DFT results

MgSb4O8 [P-1]
functional: WC
theoretical band gap: 1.82 eV

KCdN3O6 [R3]
functional: vdW-DF-cx
formation energy: -0.88 eV per atom

Au1 Cu4 Rh1 [Pmmm], -3% equibiaxial strain in (001)
functional: optPBE-vdW
density of states within about 0.2 eV of the Fermi level: 0.665 states/eV per atom

Pt3 Se4 Te2 [Cm], at p = 1.5 GPa
functional: rev-vdW-DF2
density of states within about 0.2 eV of the Fermi level: 0.346 states/eV per atom

Co5 Cu1 Mo1 Ta1 [P4/mmm]
functional: DFT-PBEsol
magnetic moment: 0.04 μB per atom

Cu5Sn [R32]
functional: DFT-r2SCAN
volume: 13.2 Å³ per atom

Cu2MnSiS3Se [Cm], at 7.5 GPa
functional: DFT (LDA)
largest spin moment on one atom: 4.016 μB

Ti6TlInN2 [P4/mmm]
functional: DFT (LDA)
remark: doubtful: the average over energy may be far from the value at the Fermi level itself, and can even change the other way
density of states within about 0.2 eV of the Fermi level: 1.042 states/eV per atom

TaRh2 [Cmcm]
functional: DFT-r2SCAN
lattice constant a: 3.808 Å
lattice constant b: 12.05 Å
lattice constant c: 3.937 Å
density: 14.22 g/cm³
mean distance to the nearest neighbour: 2.674 Å

rhenium triboride [R-3m]
functional: SCAN+rVV10
density of states within about 0.2 eV of the Fermi level: 0.297 states/eV per atom

stannite-type copper zinc silicon sulfide, -0.8% equibiaxial strain in (110)
functional: PET-OMat-S (machine-learned potential)
energy relative to the unstrained cell: 1.068 meV/atom
mean in-plane stress, positive in tension: -1.181 GPa

Ni1 Pd12 Sn3 [P4/mmm]
functional: MACE-MPA-0 (machine-learned potential)
elastic constant C44: 72.50 GPa
Poisson's ratio (Hill average): 0.339
longitudinal speed of sound in a polycrystal: 4.454 km/s
transverse speed of sound in a polycrystal: 2.198 km/s
elastic Debye temperature: 291.0 K

In1 Lu1 Se2 [R-3m]
functional: SevenNet-0 (machine-learned potential)
bulk modulus: 43 GPa

Al1 K1 Te2 [I4/mcm]
functional: PBEsol+D3
remark: doubtful: it includes the strain energy of another functional's geometry
formation energy: -0.78 eV per atom

In2 Ni2 Pd1 [P3m1]
functional: r²SCAN+rVV10
formation energy: -0.20 eV per atom

TaNb2MoS8 [P-6m2], +4.5% uniaxial strain along [1-100]
functional: vdW-DF-cx
theoretical band gap: 0.00 eV

Cd4S3Se [Pm], +1.5% shear strain between [100] and [001]
functional: Hartree-Fock
theoretical smallest direct gap: 8.099 eV

Pt1 Se3 Te1 Zr1 [Cm], at p = 1 GPa
functional: rev-vdW-DF2
density of states within about 0.2 eV of the Fermi level: 0.279 states/eV per atom

Cu1 Ge6 Pt3 [R-3m], +1% uniaxial deformation along [0001]
functional: mBEEF
density of states within about 0.2 eV of the Fermi level: 0.332 states/eV per atom

ordered In0.5Al0.5P [P-4m2], at p = 2 GPa
functional: SCAN
volume: 22.2 Å³ per atom

Co3 Mo1 Ni2 Pt2 [P-4m2], at p = 4 GPa
functional: MACE-MPA-0 (machine-learned potential)
volume: 12.6 Å³ per atom

Fe1 Mn1 Pd1 Rh1 [I-4m2], at p = 9 GPa
functional: r²SCAN-L
magnetic moment: 0.05 μB per atom

Cr6 Fe7 [R-3m], (0001)-plane biaxial strain: +2%, cell clamped out of plane
functional: DFT-PBEsol
remark: doubtful
mean distance to the nearest neighbour: 2.320 Å
shortest distance from Fe to its first shell of neighbours: 2.261 Å
longest distance from Fe to its first shell of neighbours: 2.729 Å

Co1 N2 O8 Sr2 [C2/m], at p = 4 GPa
functional: DFT-HSE06
remark: doubtful: the step to a band edge, which was taken from another method's bands, may not hold here
theoretical band gap: 3.45 eV